DFT results

* hexagonal Y3IrAl3SnSi (P-6, No. 174): r2SCAN meta-GGA absorption of a small sphere in water (400 to 700 nm) 10 μm²/μm³, absorption of a small sphere in water (700 to 1350 nm) 3.4 μm²/μm³
* rhombohedral MgZn17In (R3m, No. 160): r2SCAN meta-GGA absorption of a small sphere in water (400 to 700 nm) 5.5 μm²/μm³, absorption of a small sphere in water (700 to 1350 nm) 1.4 μm²/μm³
* CaRu2O6 (Pnma): r2SCAN meta-GGA electron mass (along b) 0.47 m_e, electron mass (along c) 6.0 m_e, electron mass (along a) 8.5 m_e
* ScAu5 (C2/m): r2SCAN meta-GGA wavelength (dip in reflectance) 510 nm, reflectance (dip in reflectance) 40 %
* orthorhombic CeMg2TiN4 (Pmn21, No. 31): r2SCAN meta-GGA field gradient Vzz (Ti) 4.56 ×10²¹ V/m², field gradient's asymmetry (Ti) 0.53, quadrupole coupling size (Ti) 27.2 MHz, highest NQR line (Ti) 5.66 MHz
* trigonal TiF (titanium monofluoride) (P3m1, No. 156): r2SCAN+U+rVV10 net magnetic moment 0.01 μB per atom
* monoclinic C6H5FeO5S (C2/c, No. 15), 57Fe Mössbauer effect: r2SCAN+rVV10 isomer shift against α-iron (Fe) -0.20 mm/s, quadrupole splitting (Fe) -0.84 mm/s, field gradient Vzz (Fe) -4.98 ×10²¹ V/m², field gradient's asymmetry (Fe) 0.26
* orthorhombic ZnAlMoO4 (Cmcm, No. 63): r2SCAN+U mean Bader basin volume (Zn) 10.4 Å³, mean Bader basin volume (Al) 3.6 Å³, mean Bader basin volume (Mo) 12.3 Å³, mean Bader basin volume (O) 13.2 Å³